{"compound": "amorphous InGaZnO4 quenched at 3 K/ps", "system": "In atom (neighbours O at 2.09, 2.10, 2.19, 2.20 and 2.22 Å; nearest metal Zn at 3.25 Å; 3.51 Å from the defect) at an O vacancy (charge +1; the missing O was bonded to 3 Ga; nearest metals Ga at 1.8 Å, Ga at 2.0 Å, Ga at 2.4 Å, Ga at 2.8 Å and Zn at 3.4 Å)", "method": "DFT (r2SCAN)", "remark": "a learned potential made the glass; this form is never the stable one in HSE06", "local s spin magnetization inside the PAW sphere [electrons]": -0.001, "on-site p spin magnetisation within the PAW radius [electrons]": -0.001, "d-orbital spin population in the atom's PAW sphere [electrons]": 0.000}